First-principles data

Within DD-PBE0 on HSE06 geometries, In on Hf's site next to Nb on Hf's site in monoclinic HfO2 (P21/c) (charge +1, spin 1/2, about C1 symmetry, nucleus: Hf with 7 O at 2.04 to 2.20 Å, 2.14 Å from the atom with the most spin) (remark: the isotropic part lacks core polarization) is found to have an A_iso(¹⁷⁷Hf) of -18.1 MHz and a dipolar ¹⁷⁷Hf hyperfine coupling constant T (A∥ = a_iso + 2T) of -0.75 MHz.